{"formula": "Nb₃CoAl₃Ge₂", "sg": "P6̄2m, hexagonal", "xc": "r²SCAN", "niobium 4d density of states at the Fermi energy per eV per niobium atom": 0.51, "cobalt 3d density of states at the Fermi energy per eV per cobalt atom": 0.60, "aluminum 3p density of states at the Fermi energy per eV per aluminum atom": 0.068, "germanium 4s density of states at the Fermi energy per eV per germanium atom": 0.003, "germanium 4p density of states at the Fermi energy per eV per germanium atom": 0.043}
{"formula": "Ba₂Pd₆SiP", "sg": "R3̄m, rhombohedral", "xc": "r²SCAN", "ρλ along the worst axis [×10⁻¹⁶ Ω m²]": 33.2}
{"formula": "NiSc6Br10", "sg": "P-1", "xc": "r2SCAN+rVV10", "Ni 3d PDOS per atom integrated over occupied states": 8.7, "nickel 3d band centre (filled states only, valence band top at zero) [eV]": -2.54, "Sc 3d PDOS per atom integrated over occupied states": 1.8, "scandium 3d band centre (filled states only, valence band top at zero) [eV]": -2.53, "Br 4p PDOS per atom integrated over occupied states": 5.4, "bromine 4p band centre (filled states only, valence band top at zero) [eV]": -4.65}
{"formula": "NiRh₃Ga₄", "sg": "Fmmm, orthorhombic", "xc": "r²SCAN", "mean interband ε″ (800–2500 nm)": 19}
{"formula": "Pt₂PdGa", "sg": "Fmmm, orthorhombic", "xc": "r²SCAN", "platinum 5d density of states at the Fermi energy per eV per platinum atom": 0.62, "palladium 4d density of states at the Fermi energy per eV per palladium atom": 0.62, "gallium 4s density of states at the Fermi energy per eV per gallium atom": 0.11, "gallium 4p density of states at the Fermi energy per eV per gallium atom": 0.12}
{"formula": "Sc3CrGa3Ge2", "sg": "P-62m", "xc": "r²SCAN", "minimum Ga–Ge interatomic distance [Å]": 2.59, "minimum Cr–Ga interatomic distance [Å]": 2.60, "minimum Sc–Cr interatomic distance [Å]": 2.81}
{"formula": "AgPb₂Br₅", "sg": "C2/c, monoclinic", "xc": "r2SCAN+rVV10", "Pugh's ratio B/G": 3.22, "longitudinal speed of sound [km/s]": 2.76, "transverse wave speed c_T [km/s]": 1.29, "Debye velocity [km/s]": 1.46, "Debye temperature [K]": 141, "κ_min [W/m-K]": 0.32}
{"formula": "TlBe₂WF₈", "sg": "R3̄, rhombohedral", "xc": "HSE", "calculated smallest valence-to-conduction band separation at the same k-point [eV]": 3.57}